DFT results

Within r2SCAN+rVV10, HfCl4 adsorbed on a full inhibitor layer of (dimethylamino)dimethyl(3,3,3-trifluoropropyl)silane (bound by SiMe2(C2H4CF3)(NMe2) + H* → SiC5H10F3* + C2H7N; 2.1 per nm²), less one molecule per cell, on amorphous SiO2 surface bearing 4.1 OH groups per nm² (surface cell area 1.45 nm²) (remark: not checked against measurements; one patch of a glass that a learned potential made; the slab has a lower form) is found to have a molecular ΔE_ads (negative for binding) of -0.92 eV. The reaction [C8H18O3P]H* + Hf(NMe2)4 → [C8H18O3P]Hf(NMe2)3* + HNMe2 (Hf(NMe2)4 = tetrakis(dimethylamido)hafnium) at a full inhibitor layer of octylphosphonic acid (bound by OctPO3H2 → PC8H18O3* + ½ H2; 5.7 per nm²) on clean Ru(0001) (surface cell area 1.57 nm², p = 10 Pa) was studied in transition-state theory on rev-vdW-DF2//r2SCAN+rVV10 (remark: not checked against measurements; a lower path may exist; an inhibitor lifts off the surface, over an unknown barrier; from a constrained structure, not a true saddle; the final products' energy is unknown; with estimated vibrations), where its lg(r_net / s⁻¹) per site, competing pathways excluded, T = 150 °C equals -119.1, its lg(r_net / s⁻¹) per site, competing pathways excluded, T = 250 °C equals -97.7 and its lg(r_net / s⁻¹) per site, competing pathways excluded, T = 350 °C equals -83.0. Within transition-state theory on r2SCAN+rVV10, the reaction Hf(NO3)4 → Hf(NO3)3* + NO3* at a full inhibitor layer of acetic acid (bound by AcOH + OH* → C2H3O2* + H2O; 6.7 per nm²) on amorphous HfO2 surface bearing 6.7 OH groups per nm² (surface cell area 1.19 nm², p = 10 Pa) (remark: not checked against measurements; a higher saddle may lie on the way; a surface atom is drawn up, over an unknown barrier; no saddle was found; one patch of a glass that a learned potential made; the product can fall back, so it assumes a further step that takes 1 s; the products lie above the transition state; with estimated vibrations) is found to have a lg(r_net / s⁻¹) per site, competing pathways excluded, T = 150 °C of -26.5, a lg(r_net / s⁻¹) per site, competing pathways excluded, T = 250 °C of -21.7 and a lg(r_net / s⁻¹) per site, competing pathways excluded, T = 350 °C of -20.6. The reaction AlMe2(OiPr) → AlMe(OiPr)* + Me* (AlMe2(OiPr) = isopropoxodimethylaluminium) at a full inhibitor layer of butanethiol (bound by BuSH → C4H9S* + ½ H2; 6.1 per nm²), less one molecule per cell, on clean W(110) (surface cell area 1.48 nm²) was studied in optB88-vdW//r2SCAN+rVV10 (remark: not checked against measurements; the inhibitors move aside, over an unknown barrier; the reference layer relaxed to a lower form), where its energy of the adsorbed products relative to the separated reactants equals -0.66 eV. Within transition-state theory on r2SCAN+rVV10, the reaction [C3H4F3S]* + HfCl4 → Cl* + [C3H4F3S]HfCl3 at a full inhibitor layer of CF3C2H4SH (bound by CF3C2H4SH → C3H4SF3* + ½ H2; 6.1 per nm²), less one molecule per cell, on clean Cu(111) (surface cell area 1.48 nm², p = 10 Pa) (remark: not checked against measurements; from a constrained structure, not a true saddle; the reference layer relaxed to a lower form; the separated products may be too high; with estimated vibrations) is found to have a lg(r_net / s⁻¹) per site, competing pathways excluded, T = 150 °C of -19.4, a lg(r_net / s⁻¹) per site, competing pathways excluded, T = 250 °C of -15.7 and a lg(r_net / s⁻¹) per site, competing pathways excluded, T = 350 °C of -13.1. The reaction [C6H6N]* + LaCp3 → C5H5* + [C6H6N]La(C5H5)2 (LaCp3 = tris(cyclopentadienyl)lanthanum) at a full inhibitor layer of aniline (bound by aniline → C6H6N* + ½ H2; 4.5 per nm²) on clean TiN(100) surface (surface cell area 1.78 nm²) was studied in rev-vdW-DF2//r2SCAN+rVV10 (remark: not checked against measurements; an inhibitor lifts off the surface, over an unknown barrier; from a constrained structure, not a true saddle; its electronic state is in doubt), where its transition-state energy relative to the separated reactants equals 2.47 eV and its Ea from the adsorbed state equals 3.16 eV. Within r2SCAN+rVV10, H2 adsorbed on hydroxylated monoclinic ZrO2(-111), with 4.5 bridging OH per nm², carrying the product of Ru(C6H6)(chd) → Ru(C6H6)* + chd (surface cell area 1.33 nm²) is found to have a shortest distance from the molecule's H to the surface's Zr of 2.57 Å and a total Bader charge of the adsorbed molecule of 0.00 e. Within transition-state theory on r2SCAN+rVV10, the reaction [C6H6N]* + HfCl4 → Cl* + [C6H6N]HfCl3 at a full inhibitor layer of aniline (bound by aniline + OH* → C6H6N* + H2O; 4.9 per nm²), less one molecule per cell, on hydroxylated wurtzite ZnO(0001), with 5.6 bridging OH per nm² (1.44 nm² cell, gas at 10 Pa) (remark: not checked against measurements; from a constrained structure, not a true saddle; in the adsorbed product the ligand only bridges to the surface; the constraint may raise the top; the polar slab has an unscreened field; with estimated vibrations) is found to have a lg(r_net / s⁻¹) per site, competing pathways excluded, T = 150 °C of -7.2, a lg(r_net / s⁻¹) per site, competing pathways excluded, T = 250 °C of -6.0 and a lg(r_net / s⁻¹) per site, competing pathways excluded, T = 350 °C of -5.2.